Calculations on Al2Zr2O7 (No. 12) (under 4 GPa pressure) with r2SCAN yield a longest Al–neighbour distance in the first coordination sphere of 1.818 angstrom and a relative volume change of -4.276 %.
With PBE, we obtain for InGa2AlO6 (No. 8) (-3% uniaxial strain parallel to [100]) a longest Al–neighbour distance in the first coordination sphere of 2.098 angstrom and a mean transverse normal strain of 0.865 %.
Calculations on aluminium niobate (No. 30) (-0.75% equibiaxial strain in (100)) with PBEsol yield a longest Al–neighbour distance in the first coordination sphere of 1.990 angstrom and a lattice strain perpendicular to the (100) planes of 0.502 %.
Calculations on Al4GeSiS10 (No. 31) (-0.8% equibiaxial strain in (001)) with PBE yield a longest Al–neighbour distance in the first coordination sphere of 2.578 angstrom and a lattice strain perpendicular to the (001) planes of 0.549 %.
With PBEsol, we obtain for Ga2ScAlO6 (P1) a longest Al–neighbour distance in the first coordination sphere of 2.099 angstrom.
Calculations on Zn2GaAl3O8 (Cm) (+1.5% biaxial strain in the (001) plane) with PBE yield a longest Al–neighbour distance in the first coordination sphere of 2.066 angstrom and a lattice strain perpendicular to the (001) planes of -1.580 %.
Calculations on AlB2N2P (No. 8) (-1.5% uniaxial strain parallel to [001]) with PBE+D3(BJ) (remark: doubtful: the result may have an error that comes from the set-up or the analysis) yield a longest Al–neighbour distance in the first coordination sphere of 1.872 angstrom.
Calculations on Al2TaNbO8 (No. 8) (-2% equibiaxial strain in (001)) with PBE yield a longest Al–neighbour distance in the first coordination sphere of 1.939 angstrom and a lattice strain perpendicular to the (001) planes of 2.723 %.
Calculations on Ir2CoAl3 (No. 12) (-2.4% uniaxial strain parallel to [010]) with PBEsol yield a longest Al–neighbour distance in the first coordination sphere of 3.042 angstrom and a mean transverse normal strain of 0.853 %.
Calculations on ordered TiGa0.5Al0.5 (No. 65) with PBE yield a longest Al–neighbour distance in the first coordination sphere of 2.835 angstrom.
Calculations on Nb3Ru2Al7 (No. 69) (-1.5% equibiaxial strain in (100)) with r2SCAN yield a longest Al–neighbour distance in the first coordination sphere of 2.821 angstrom and a lattice strain perpendicular to the (100) planes of 1.060 %.
With PBE, we obtain for CoNiAl2 (Pmm2) (-0.5% uniaxial strain along [001]) a longest Al–neighbour distance in the first coordination sphere of 2.791 angstrom and a mean transverse normal strain of 0.144 %.
With PBE+D3(BJ), we obtain for AlB7N8 (No. 35) (-1% uniaxial strain parallel to [100]) a longest Al–neighbour distance in the first coordination sphere of 1.697 angstrom and a mean transverse normal strain of 0.143 %.
Calculations on V12AlSn3 (No. 47) (+2.25% equibiaxial strain in (100)) with r2SCAN yield a longest Al–neighbour distance in the first coordination sphere of 2.752 angstrom and a lattice strain perpendicular to the (100) planes of -2.365 %.
Calculations on PtNiCu2Al4 (No. 47) (+1% equibiaxial strain in (001)) with PBEsol yield a longest Al–neighbour distance in the first coordination sphere of 3.043 angstrom and a lattice strain perpendicular to the (001) planes of -1.453 %.
Calculations on InAlAsSb (Pmm2) with PBE yield a longest Al–neighbour distance in the first coordination sphere of 2.673 angstrom.
Calculations on Ga3Al3NAs5 (Pm) (-1.2% uniaxial strain along [001]) with PBEsol yield a longest Al–neighbour distance in the first coordination sphere of 2.411 angstrom and a mean transverse normal strain of 0.338 %.
Calculations on Ti2IrCo2Al (No. 38) (-0.75% equibiaxial strain in (100)) with PBEsol yield a longest Al–neighbour distance in the first coordination sphere of 2.779 angstrom and a lattice strain perpendicular to the (100) planes of 0.860 %.
With r2SCAN, we obtain for TiPtCuAl3 (No. 38) (under 6 GPa pressure) a longest Al–neighbour distance in the first coordination sphere of 2.812 angstrom and a relative volume change of -3.675 %.
With PBEsol, we obtain for InAlO3 (Cm) (+1.6% biaxial strain in the (010) plane) a longest Al–neighbour distance in the first coordination sphere of 2.046 angstrom and a lattice strain perpendicular to the (010) planes of -0.755 %.
Calculations on ordered Ta0.5Nb0.5Al3 (No. 65) (-1.5% equibiaxial strain in (010)) with PBEsol yield a longest Al–neighbour distance in the first coordination sphere of 2.856 angstrom and a lattice strain perpendicular to the (010) planes of 0.554 %.
Calculations on Ta4NiAl11 (No. 21) (-2% equibiaxial strain in (001)) with LDA yield a longest Al–neighbour distance in the first coordination sphere of 2.843 angstrom and a lattice strain perpendicular to the (001) planes of 0.715 %.
Calculations on Ti6Co3Al7 (No. 25) (under 10 GPa pressure) with PBE yield a longest Al–neighbour distance in the first coordination sphere of 2.863 angstrom and a relative volume change of -6.632 %.
Calculations on Al3BN4 (No. 6) (under 6 GPa pressure) with PBE yield a longest Al–neighbour distance in the first coordination sphere of 1.942 angstrom and a relative volume change of -2.625 %.